Simulation summary

- P6/mmm MgB2(10-10) on P-3m1 Pd3P2S8(0001): r2SCAN+rVV10 smallest cross-interface atomic separation 1.98 Å, interfacial dipole shift -1.26 eV
- P4/mmm Ba2Nb5O9(001) on I4/mcm Zr2Ni(101): r2SCAN+rVV10 work of separation W<sub>sep</sub> 2.54 J/m2, smallest cross-interface atomic separation 1.99 Å, work function of the film minus that of the substrate -0.365 eV